Q: What does DFT-r2SCAN give for IrRe(001) surface in No. 51?
A: The work function is 5.11 eV.

Q: What does DFT-PBE give for the (112) surface of MoPt2-type VPt2 in Immm?
A: The work function is 4.68 eV.

Task: estimate the DFT-PBE result for the (221) surface of Sr3Pb in Pm-3m.
Answer: work function 2.43 eV

Task: estimate the r2SCAN+rVV10 result for Th4BaN5(001) surface in No. 129.
Answer: work function 2.50 eV

Task: estimate the DFT-r2SCAN result for the (111) surface of Ca2GaON in P4/nmm.
Answer: work function 3.26 eV

Q: What does DFT-PBE give for IrThSi(001) surface in No. 129?
A: The work function is 2.70 eV.

Task: estimate the DFT-PBE result for the (101) surface of LaCe in P4/nmm.
Answer: work function 3.05 eV

Task: estimate the DFT-r2SCAN result for VZrP(012) surface in No. 62.
Answer: work function 3.50 eV

Q: What does DFT-r2SCAN give for Rh2KGe2(001) surface in No. 139?
A: The work function is 1.54 eV.

Q: What does r2SCAN+rVV10 give for GaTc2W(110) surface in No. 225?
A: The work function is 4.75 eV.

Task: estimate the DFT-r2SCAN result for PdRuY2(211) surface in No. 225.
Answer: work function 3.15 eV

As measured, WSi2 (I4/mmm) has a work function of 4.7 eV (approximate mid-value of reported values).
Task: estimate the DFT-PBE result for tetragonal WSi2(101) surface in No. 139.
Answer: work function 5.02 eV